Calculations on KAlS2 (C2/c) with HSE06+BSE yield a n at 589 nm including e–h interaction of 2.092. Calculations on zinc-blende MgSe (F-43m) (+3% biaxial strain in the (110) plane, other dimensions held) with HSE06+BSE yield a n at 589 nm including e–h interaction of 2.491. Experimentally, unstrained MgSe (rock salt, Fm-3m) has a refractive index of 2.44 (at 589 nm). With HSE06+BSE, we obtain for InGaO3 (R3c) (-0.75% isotropic strain within the (0001) plane) a n at 589 nm including e–h interaction of 2.092. Calculations on ordered Ba0.25Sr0.75O (Pm-3m) with HSE06+BSE yield a n at 589 nm including e–h interaction of 2.020. Calculations on RbAlO2 (I-42d) with G0W0+BSE yield a n at 589 nm including e–h interaction of 1.681. With G0W0+BSE, we obtain for Ba4HfGe3O12 (P4/mmm) a n at 589 nm including e–h interaction of 2.113. With HSE06+BSE, we obtain for CaO (P63/mmc) a n at 589 nm including e–h interaction of 1.921. When CaO (lime, cubic, Fm-3m) is measured, the refractive index is 1.84 (at 589 nm). With G0W0+BSE, we obtain for ordered ScIn0.5Ga0.5O3 (P-3m1) (external pressure of 1.5 GPa) a n at 589 nm including e–h interaction of 2.162. Calculations on two-layer pseudowollastonite (CaSiO3) (+2% biaxial strain in (001), no Poisson relaxation) with G0W0+BSE yield a n at 589 nm including e–h interaction of 1.678. Experimentally, unstrained CaSiO3 (pseudowollastonite, C2/c) has a refractive index of 1.611 (at 589 nm). Calculations on BaGaH5 (F-43m) with HSE06+BSE yield a n at 589 nm including e–h interaction of 2.457. Calculations on SrCaO2 (I41/amd) with HSE06+BSE yield a n at 589 nm including e–h interaction of 1.993. With G0W0+BSE, we obtain for CaZnHf2O6 (Imm2) a n at 589 nm including e–h interaction of 2.209. Calculations on SnHfO3 (R3m) with HSE06+BSE yield a n at 589 nm including e–h interaction of 2.540. With HSE06+BSE, we obtain for Be3Zn3S5Se (P3m1) (+2% biaxial strain in (0001), no Poisson relaxation) a n at 589 nm including e–h interaction of 2.509. With HSE06+BSE, we obtain for baddeleyite-type HfO2 (+3% [100]/[010] shear strain) a n at 589 nm including e–h interaction of 2.219. In the lab, HfO2 (monoclinic, P21/c) shows a refractive index of 1.88 (film, at 630 nm, sputtered 120 min, 410 nm thick, spectrophotometry). Calculations on AuAlS2 (R-3m) with HSE06+BSE yield a n at 589 nm including e–h interaction of 3.059. With HSE06+BSE, we obtain for ordered Ba0.25Sr0.5Ca0.25O (Cmmm) a n at 589 nm including e–h interaction of 2.100. Calculations on Ca3SbBr2Cl (P4/mmm) with G0W0+BSE yield a n at 589 nm including e–h interaction of 2.159. Calculations on SrHOI (P63mc) (external pressure of 3 GPa) with HSE06+BSE yield a n at 589 nm including e–h interaction of 2.040. Calculations on SrBrI (P4/nmm) with G0W0+BSE yield a n at 589 nm including e–h interaction of 2.054. With HSE06+BSE, we obtain for CdClI (P3m1) a n at 589 nm including e–h interaction of 2.327. Calculations on ordered Sn0.5Si0.5O2 (Cmmm) (external pressure of 10 GPa) with G0W0+BSE yield a n at 589 nm including e–h interaction of 1.847. Calculations on hexagonal GeO2 (under uniaxial strain of -1.6% in the [1-100] direction) with HSE06+BSE yield a n at 589 nm including e–h interaction of 1.848. Experiment gives unstrained GeO2 (quartz, P3121) a refractive index of 1.735. Calculations on BeSe (P4/nmm) (+0.5% uniaxial strain along [100]) with HSE06+BSE yield a n at 589 nm including e–h interaction of 2.519.